Simulation summary

AgAlO<sub>2</sub>(10-10)/ZnSe(110) by r2SCAN+rVV10 → W<sub>sep</sub> 0.566 J m⁻², shortest film–substrate distance 2.06 Å, interface dipole potential -0.564 eV
Pnma LaYO3(100) on I-42d CuInSe2(110) by r2SCAN+rVV10 with HSE06 band edges → valence band step from CuInSe<sub>2</sub> to LaYO<sub>3</sub> -1.98 eV, conduction band step from CuInSe<sub>2</sub> to LaYO<sub>3</sub> 3.63 eV
MoTeSe/HfNCl heterobilayer by r2SCAN+rVV10 with HSE06 band edges (remark: this method failed a lab check: barrier for holes) → valence band step from MoTeSe to HfNCl -1.72 eV
orthorhombic SrZrO<sub>3</sub>(001)/ScNiSb(110) by r2SCAN+rVV10 → W<sub>sep</sub> 2.11 J m⁻², shortest film–substrate distance 1.95 Å, interface dipole potential -1.02 eV